Calculated properties

Calculations on a surface C atom (bonded to 3 H, and to C of the adsorbate; 1.0 Å below the adsorbate-free surface's top heavy atom) beside reacted CH2 (turned into C2H5 (with CH3 from the slab, on Si)) on (101) surface of α-cristobalite SiO2 bearing 2.4 trimethylsiloxy and 2.4 OH groups per square nanometer (θ = 0.61 nm⁻²) with PBEsol ΔSCF on r²SCAN+rVV10 geometries (remark: its lab check passed, but had no case like this; one of several forms of this termination; other products may be lower) yield a core-level C 1s binding energy (from the vacuum level of the adsorbate-free surface, calibrated to one measured line) of 289.38 eV.
Calculations on a C atom (in C2H5N; bonded to 3 H and N) of reacted SiMe2(NMe2)2 (split into C4H12NSi (on Ta), C2H5N (on Ta) and H (on Ta)) on bare Ta(110) slab (θ = 0.81 nm⁻²) with PBEsol ΔSCF on r²SCAN+rVV10 geometries (remark: its lab check passed, but had no case like this; other products may be lower) yield a core-level C 1s binding energy (from the Fermi level, calibrated to one measured line) of 285.54 eV.
With r²SCAN ΔSCF on r²SCAN+rVV10 geometries, we obtain for a C atom (in C4H10AlO; bonded to H, O and 2 C) of the adsorbed product of the step O-H* + AlMe2(OiPr) → O-AlMe(OiPr)* + CH4 on (0001)-oriented hexagonal La2O3 with a hydroxylated surface carrying 10.0 OH sites per nm² (θ = 0.83 nm⁻²) (remark: its lab check passed, but had no case like this; one of several forms of this termination; the surface is metastable, as it has a lower form; the product may have lower forms; a little less sure, as it converged slowly) a core-level C 1s binding energy (from the vacuum level of the adsorbate-free surface, calibrated to one measured line) of 290.37 eV.
Calculations on a C atom (in C5H5; bonded to H and 2 C; C-C 1.39 to 1.43 Å; one of 2 alike) of reacted NiCp2 (split into C5H5Ni (on N) and C5H5 (on Ti)) on bare (100) face of TiN (θ = 0.86 nm⁻²) with RPBE ΔSCF on r²SCAN+rVV10 geometries (remark: its lab check passed, but had no case like this; other products may be lower) yield a core-level C 1s binding energy (from the Fermi level, calibrated to one measured line) of 283.84 eV.
With r²SCAN ΔSCF on r²SCAN+rVV10 geometries, we obtain for a C atom (bonded to 3 H and N) of intact adsorbed HNEtMe on bare Mo(110) (coverage 0.89 per nm²) (remark: its lab check passed, but had no case like this) a core-level C 1s binding energy (from the Fermi level, calibrated to one measured line) of 285.86 eV.
With PBEsol ΔSCF on r²SCAN+rVV10 geometries, we obtain for a C atom (in C5H7O2, which has no bond to the surface; bonded to 3 H and C; one of 2 alike) of reacted acetylacetone (enol) (split into C5H7O2 (with no bond to the surface) and H (on O)) on hydroxylated MgO(111), with 13.1 bridging OH per nm² (coverage 1.09 per nm²) (remark: other products may be lower) a core-level C 1s binding energy (from the vacuum level of the adsorbate-free surface, calibrated to one measured line) of 288.63 eV.
With PBEsol ΔSCF on r²SCAN+rVV10 geometries, we obtain for a C atom (in C2H3O2; bonded to 3 H and C) of reacted acetic acid (split into C2H3O2 (on C) and H (on C)) on clean diamond C(100)(2×1), symmetric-dimer reconstruction (θ = 0.99 nm⁻²) (remark: other products may be lower) a core-level C 1s binding energy (from the vacuum level of the adsorbate-free surface, calibrated to one measured line) of 290.33 eV and a core-level C 1s binding-energy shift (relative to the substrate's own line) of -0.73 eV.
With r²SCAN ΔSCF on r²SCAN+rVV10 geometries, we obtain for a C atom (in C2H6Al; bonded to 3 H and Al; one of 2 alike) of the adsorbed product of the step AlMe3 → AlMe2* + Me* on bare Co(0001) slab (θ = 1.19 nm⁻²) (remark: its lab check passed, but had no case like this; the product may have lower forms) a core-level C 1s binding energy (from the Fermi level, calibrated to one measured line) of 283.01 eV.
With HSE06 ΔSCF on r²SCAN+rVV10 geometries, we obtain for a C atom (in C3H7O; bonded to 3 H and C; C-C 1.52 Å) of reacted iPrOH (split into C3H7O (on Ga) and H (on N)) on bare (10-10) face of GaN (θ = 1.01 nm⁻²) (remark: its lab check passed, but had no case like this; other products may be lower) a core-level C 1s binding energy (from the vacuum level of the adsorbate-free surface, calibrated to one measured line) of 289.27 eV.
Calculations on a C atom (bonded to 3 H and O) of intact adsorbed MeOH on bare zinc-blende ZnS(110) (θ = 0.82 nm⁻²) with HSE06 ΔSCF on r²SCAN+rVV10 geometries (remark: its lab check passed, but had no case like this) yield a core-level C 1s binding energy (from the vacuum level of the adsorbate-free surface, calibrated to one measured line) of 292.12 eV.
With HSE06 ΔSCF on r²SCAN+rVV10 geometries, we obtain for a C atom (bonded to 3 F and C; C-F 1.34 to 1.35 Å, C-C 1.53 Å) of intact adsorbed hexafluoroacetylacetone (enol) on bare (110) face of GaAs (θ = 0.74 nm⁻²) (remark: its lab check passed, but had no case like this) a core-level C 1s binding energy (from the vacuum level of the adsorbate-free surface, calibrated to one measured line) of 296.81 eV.
With r²SCAN ΔSCF on r²SCAN+rVV10 geometries, we obtain for a C atom (in C8H25N4Sn; bonded to 3 H and N; 1.7 Å above the adsorbate-free surface's top heavy atom; one of 6 alike) of reacted Sn(NMe2)4 (turned into C8H25N4Sn (with H from the slab, on Hf and N)) on aminated monoclinic HfO2(001), with 3.8 bridging NH2 and 3.8 bridging OH per nm² (coverage 0.95 per nm²) (remark: its lab check passed, but had no case like this; the surface is metastable, as it has a lower form; other products may be lower) a core-level C 1s binding energy (from the vacuum level of the adsorbate-free surface, calibrated to one measured line) of 289.62 eV.